DFT results

PET-MAD-S 1.6 (machine-learned potential) predicts that CaPtAs2O8 (C2/m) (+1% biaxial strain in the (001) plane) has an energy relative to the unstrained cell of 0.999 meV/atom and a mean in-plane stress, positive in tension of 1.253 GPa.
r2SCAN+D4 gives Mg2SiO4 (Fd-3m, #227) (under biaxial strain of +1% in the (110) plane) an energy relative to the unstrained cell of 2.398 meV/atom and a mean in-plane stress, positive in tension of 4.080 GPa.
PET-OMat-S (machine-learned potential) predicts that PbSnGe2Si8 (P1, #1) (under biaxial strain of -1.2% in the (010) plane) has an energy relative to the unstrained cell of 3.121 meV/atom and a mean in-plane stress, positive in tension of -1.755 GPa.
SevenNet-l3i5 (machine-learned potential) gives CdCuAgSiTe4 (I-4, #82) (+2% (110) biaxial strain, out-of-plane dimension fixed) an energy relative to the unstrained cell of 6.547 meV/atom and a mean in-plane stress, positive in tension of 1.658 GPa.